First-principles data

We ran HSE06 on the (11-20) surface of Mn2Rh3Ge (P-3m1) (4.2 Å film) and found that its magnetic moment is 1.7 μ_B/atom. When NbMo2CrN2 (P4mm) is calculated with HSE06 (remark: doubtful), the magnetic moment is 0.3 μ_B/atom. When the (010) surface of Sc3Ir2Co (Cmmm) (20.1 Å film) is calculated with PBEsol, the magnetic moment is 0.0 μ_B/atom. We ran PBEsol on Mn2CoNi3Au2N (Fmm2) and found that its magnetic moment is 0.9 μ_B/atom. When the (110) surface of CoPtZn2 (Fm-3m) (10.4 Å film) is calculated with HSE03, the magnetic moment is 0.4 μ_B/atom. When ScMnPt2 (I4/mmm) is calculated with PBEsol, the magnetic moment is 1.0 μ_B/atom. When In2MnHf2S6 (C2/m) is calculated with HSE12s, the magnetic moment is 0.5 μ_B/atom. When La2Co4SiGeN2 (Amm2) is calculated with LDA, the magnetic moment is 0.2 μ_B/atom. We ran PBEsol+SOC on Cu2RuBr6 (R-3) and found that its magnetic moment is 0.2 μ_B/atom. We ran PBEsol on U2RhC2 (I4/mmm) and found that its magnetic moment is 0.3 μ_B/atom. We ran r2SCAN on MnFe2C (P21/c) and found that its magnetic moment is 1.5 μ_B/atom. When FeNi2(001) surface (Cmcm) (8.7 Å slab) is calculated with PBEsol, the magnetic moment is 1.4 μ_B/atom.